Computed values

compound & space group & case & theory & remark & result \\
\hline
oxygen vacancy with incorporated fluorine near the interface between amorphous HfO2 and the amorphous In3GaZn2O8 beneath it & - & 5.1 Å into the a-HfO2 from interface 1 & HSE06 & one site in one model; the defect moves or rebonds away from this site; a lower structure may be missing; not checked against measurements & binding energy (positive if bound) relative to interstitial F 5.7 Å into the amorphous HfO2 (Fermi level at the VBM of amorphous In3GaZn2O8) 1.19 eV \\
gaseous SrCp & - & name: (cyclopentadienyl)strontium & binary-encounter-Bethe (BEB) theory on G0W0 levels//ωB97X-D3(BJ) & this method missed its lab check & peak total electron-impact ionization cross section 17.5 Å² \\
In-Ga-O in the amorphous phase (In:Ga at. ratio 1:5) & - & In atom (bonded to 5 O; 3.01 Å from the defect) at interstitial H (charge -1; as a hydroxyl; nearest metals Ga at 2.6 Å, Ga at 2.6 Å, Ga at 2.7 Å, Ga at 2.8 Å and Ga at 3.0 Å) & HSE06 on r2SCAN geometries & such values missed their lab check, which had only other elements; a learned potential made the glass; metals trap two of the electrons, and in HSE06 such forms are almost never as stable as charge +1; includes a lasting rearrangement of the glass & quadrupole coupling C_Q of ¹¹⁵In -108 MHz \\
zircon-type hafnium orthosilicate & - & Sb_{Hf} defect, charge 0, spin 1/2, about D2d symmetry, nucleus: Si with 4 O at 1.62 to 1.63 Å, 3.63 Å from the atom with the most spin, mean of 4 alike & HSE06 & this charge is never the stable one; the isotropic part lacks core polarization & principal ²⁹Si hyperfine value (smallest in size) -11.9 MHz; principal ²⁹Si hyperfine value (middle in size) -11.9 MHz; principal ²⁹Si hyperfine value (largest in size) -16.8 MHz \\
an O vacancy near the interface of amorphous ZrO2 on amorphous SiO2 & - & 1.4 Å into the amorphous SiO2 from interface 2, at a site bonded to 2 Si + 1 Zr & HSE06 & one site in one model; a metastable level; this method missed its lab check; includes rebonding & vertical level above valence band of amorphous ZrO2 (charge +1 to +2) 1.01 eV; relaxation energy after the vertical transition (charge +1 to +2) 3.18 eV; mass-weighted displacement ΔQ between the charge states (+2/+1) 11.3 amu^½ Å \\
(100)-oriented Si0.5Ge0.5 with a bare surface (tilted dimers, p(2×2) superstructure) & - & surface Ge atom (bonded to 2 Si and Ge, and to Si of the adsorbate; 0.5 Å below the adsorbate-free surface's top heavy atom) beside reacted Si2Cl6 (split into Cl5Si2 (on Ge) and Cl (on Si)), areal coverage of 0.82 per square nanometer & HSE06 ΔSCF on r2SCAN+rVV10 geometries & its lab check passed, but had no case like this; one random arrangement of the alloy; a 3p hole stands in for the 3d one; other products may be lower & core-level Ge 3d5/2 binding energy (from the vacuum level of the adsorbate-free surface, calibrated to one measured line) 34.24 eV; core-level Ge 3d5/2 binding-energy shift (relative to the substrate's own line) 0.30 eV \\
Cl-modified Si(100) (10.2 Cl nm⁻² added to the bare p(2×2) buckled-dimer reconstruction) & - & one impact of a neutral 35 eV Ar atom, incident at 0° to the surface normal, trajectory 1.55 Å and 1.81 Å from two Cl atoms at depths of 0.7 Å and 1.9 Å below the top respectively, 0 K slab, snapshot at peak projectile force & RPBE on r2SCAN geometries & not checked against measurements; one trajectory, not a mean & potential energy (relative to the slab at rest and the projectile far away) 9.36 eV \\
tetragonal Ru2Al3 & I4/mmm & vacancy-assisted vanadium migration, Al-site substitutional–vacancy pair, vacancy also on the Al site & optB86b-vdW on r2SCAN geometries & the same calculation in r2SCAN missed its lab check & activation energy of diffusion at a fixed vacancy concentration 0.87 eV \\
zinc-blende GaAs & F-43m & Au on Ga's site, charge 0, spin 1, about C3v symmetry, nucleus: Ga with 4 As at 2.45 to 2.47 Å, 3.99 Å from the atom with the most spin, mean of 6 alike & HSE06 & the ground state is unsure; sensitive to the k-mesh & net spin on the atom (in its Voronoi cell) 0.018 electrons; net s spin on the atom (in its PAW sphere) -0.001 electrons; net p spin on the atom (in its PAW sphere) 0.009 electrons; net d spin on the atom (in its PAW sphere) 0.008 electrons \\
alpha-quartz silicon dioxide & - & Al_{Si}–S_{O} center, charge +2, spin 1/2, about C1 symmetry, nucleus: O with 2 Si at 1.59 to 1.64 Å, 3.05 Å from the atom with the most spin & HSE06 & - & isotropic ¹⁷O hyperfine coupling a -7.54 MHz; axial ¹⁷O hyperfine coupling b (A∥ = a + 2b) -1.99 MHz; quadrupole coupling eQVzz/h of ¹⁷O -5.86 MHz; field-gradient asymmetry η 0.25; net spin on the atom (in its Voronoi cell) 0.013 electrons; net s spin on the atom (in its PAW sphere) 0.001 electrons \\
zinc-blende ZnS & F-43m & Ag_{Zn}–V_{S} center, charge +1, atom: Zn with 3 S at 2.24 to 2.26 Å, 2.9 Å from the defect & r2SCAN & - & Bader charge of Zn (ground state) 0.91 e; change in the Bader charge of Zn (from the perfect crystal) -0.03 e \\
adsorbed N2O on bare Cu(100) & - & adsorbed as the whole molecule, 0.99 per square nanometre & rev-vdW-DF2 & at best metastable, as a reacted form is lower in r2SCAN+rVV10 & shortest bond from adsorbate N to surface Cu 1.91 Å \\
gas-phase ion-pair formation e⁻ + Mn(EtCp)(OH) → Mn(EtCp)⁺ + OH⁻ + e⁻ & - & - & r2SCAN-D4//ωB97X-D3(BJ) & not checked against measurements & thermochemical threshold energy at 0 K 9.08 eV \\
SiH2I2 adsorbed on Br-precovered (7.4 nm⁻²) Si-terminated Mo3Si(110) & - & slab cell with a surface area of 1.35 nm² & rev-vdW-DF2 & this method missed its lab check on clean surfaces; an adsorbed state may be short-lived; it may split as it lands; it binds differently on the clean surface & change in adsorption energy from the clean surface (positive if weaker) 1.47 eV \\
F substituting for O at the (100) twin boundary in monoclinic HfO2 & - & charge +1, one solute atom per 1.10 nm² & r2SCAN & not checked against measurements; no finite-size charge correction & segregation energy from a substitutional site in bulk HfO2 (negative if bound) (most stable site) -0.02 eV \\
Ga-Zn-O in the amorphous phase (Ga:Zn at. ratio 1:2) & - & Ga atom (bonded to 4 O; 3.55 Å from the defect) at an O vacancy holding one H (charge -1; as H on metal; the missing O was bonded to 1 Ga and 3 Zn; nearest metals Ga at 1.7 Å, Zn at 1.9 Å, Zn at 2.1 Å, Zn at 2.3 Å and Ga at 3.5 Å) & r2SCAN & such values missed their lab check; a learned potential made the glass; metals trap two of the electrons, and in HSE06 such forms are almost never as stable as charge +1 & quadrupole coupling C_Q of ⁷¹Ga -4.1 MHz; field-gradient asymmetry η 0.40 \\
a free-standing (100) film of 6 cation layers cut from cubic (fluorite, Fm-3m) CeO2 & - & with 1 × (3 O replaced by 2 N) on each face per 29 Å² cell & one-shot HSE06 on r2SCAN+rVV10 orbitals and geometries & not checked against measurements & surface energy (mean of both faces, relative to the crystal and free NH3 and H2O at 0 K) 4.1 J/m²; energy relative to the bulk cubic (fluorite, Fm-3m) phase and free NH3 and H2O at 0 K 1249.9 meV per cation; energy change from the bare film (per 3 O replaced by 2 N, taking up NH3 and giving off H2O, negative if favorable) 4.724 eV; change in ionisation energy from the bare film (from the bulk band edge, mean of both faces) -1.95 eV \\
amorphous phase of In-Ga-Zn-O with 3:1:1 cation stoichiometry & - & Zn atom (bonded to 3 O; to 4 O without the defect; 2.57 Å from the defect) at an O vacancy holding one H (charge +1; as H on metal; the missing O was bonded to 3 In and 1 Zn; nearest metals In at 2.1 Å, In at 2.2 Å, Zn at 2.6 Å, In at 2.7 Å and Zn at 2.9 Å) & r2SCAN & such values missed their lab check; a learned potential made the glass & quadrupole coupling C_Q of ⁶⁷Zn 46.8 MHz; field-gradient asymmetry η 0.17 \\
β-Si3N4 & P63/m & Al on Si's site next to a vacancy of N, on the N site with 3 Si neighbours at a mean 1.73 Å, net spin 1 μB at charge +1 and 0 μB at charge 0 & DD-r2SCAN & one charge is never the lowest (negative U); from an extrapolated curve; such values missed their lab check & relaxation energy (charge +1, from the geometry of charge 0) 1.46 eV; Huang Rhys factor (charge +1, from the geometry of charge 0) 40 \\
rutile SnO2 & P42/mnm & Zn on Sn's site next to a vacancy of O, charge +1, spin 1/2, about Cs symmetry, nucleus: Zn with 4 O at 1.93 to 2.07 Å, part of the defect, 2.3 Å from the atom with the most spin & DD-PBE0 on HSE06 geometries & - & quadrupole coupling eQVzz/h of ⁶⁷Zn 26.7 MHz; net spin on the atom (in its Voronoi cell) -0.004 electrons \\
C interstitial near the interface of SiO2 on both c-plane faces of 4H-SiC (model no. 3) & - & 3.6 Å into the 4H-SiC from interface 2, the C face, (000-1), of 4H-SiC against SiO2, bonded to 1 C + 3 Si at charge +2, bonded to 1 C + 3 Si at charge -2 & HSE06 & one site in one model; shallow levels aren't counted; includes a wider rearrangement of the stack; its depth differs with its charge & stable charge with the Fermi level at the VBM of 4H-SiC 2 e; stable charge with the Fermi level at the CBM of 4H-SiC -2 e \\
(110) MgF2 & - & ligand transfer F* + SiCl(CH3)3 → Cl* + SiF(CH3)3, which hands Cl to a top Mg atom (originally bonded to 5 F), 1.58 nm² slab cell & HSE06-D3(BJ)//r2SCAN+rVV10 & not checked against measurements; the ligand ends on another atom & reaction energy (from the separated reactants to the separated products) -0.07 eV; desorption energy of the gaseous product 0.67 eV \\
interstitial hydrogen in amorphous indium hafnium zinc oxide (In:Hf:Zn = 3:1:2) & - & sample average & HSE06 (relaxed in HSE06) & a learned potential made the glass; the activation energy is too high, to judge by measurements on In-Ga-Zn oxides & long-range migration barrier from the deepest site (charge +1) 1.30 eV \\
cubic zirconium monocarbide & Fm-3m & K_{Zr} defect, Δμi ≤ 0 and vacancy E_f ≥ 0 as the only bounds on the rich limits, no limits from other compounds & r2SCAN & not checked against measurements & solution energy (Zr-rich, K from bulk K) 8.72 eV; solution energy (C-rich, K from bulk K) 7.58 eV \\